We ran r2SCAN+D3(BJ) on WMo2Se4Te2 (Cm, No. 8) (remark: doubtful) and found that its electron effective mass is 0.60 m_e.
We ran r2SCAN meta-GGA on Li2AgAsSe2S2 (Fmm2, No. 42) (remark: doubtful) and found that its electron effective mass is 0.56 m_e.